Within HSE12, tetragonal ordered RuAl0.5Ga0.5 (P4/mmm) is found to have a calculated band-gap energy of 0.00 eV.
orthorhombic Al3PAs2 (Imm2) was studied in PBEsol+D3(BJ), where its calculated band-gap energy equals 1.32 eV.